Compound	Space group	Theory	Result
Au3In2Sn	Immm	DFT (r2SCAN)	mean Bader basin volume V_Bader of Au 26.3 Å3; mean Bader basin volume V_Bader of In 19.2 Å3; mean Bader basin volume V_Bader of Sn 20.5 Å3
DyRu2Ge2	I4/mmm	DFT (r2SCAN)	mean Bader basin volume V_Bader of Dy 16.6 Å3; mean Bader basin volume V_Bader of Ru 18.9 Å3; mean Bader basin volume V_Bader of Ge 16.7 Å3
MgAu8Al2	P-1	DFT (r2SCAN)	mean Bader basin volume V_Bader of Mg 5.9 Å3; mean Bader basin volume V_Bader of Au 21.7 Å3; mean Bader basin volume V_Bader of Al 6.0 Å3
ScPt2Ga	P63/mmc	DFT (r2SCAN)	mean Bader basin volume V_Bader of Sc 10.4 Å3; mean Bader basin volume V_Bader of Pt 22.3 Å3; mean Bader basin volume V_Bader of Ga 13.2 Å3
Cs3TlCl6	P21/c	r2SCAN+rVV10	mean Bader basin volume V_Bader of Cs 39.1 Å3; mean Bader basin volume V_Bader of Tl 17.5 Å3; mean Bader basin volume V_Bader of Cl 35.6 Å3
CuFeAlS4	P4122	DFT (r2SCAN)	mean Bader basin volume V_Bader of Cu 13.3 Å3; mean Bader basin volume V_Bader of Fe 9.2 Å3; mean Bader basin volume V_Bader of Al 4.5 Å3; mean Bader basin volume V_Bader of S 22.3 Å3
ScNi4B	P6/mmm	DFT (r2SCAN)	mean Bader basin volume V_Bader of Sc 10.6 Å3; mean Bader basin volume V_Bader of Ni 12.6 Å3; mean Bader basin volume V_Bader of B 7.5 Å3
Rh2GaAs	P21/c	DFT (r2SCAN)	mean Bader basin volume V_Bader of Rh 16.6 Å3; mean Bader basin volume V_Bader of Ga 13.1 Å3; mean Bader basin volume V_Bader of As 14.9 Å3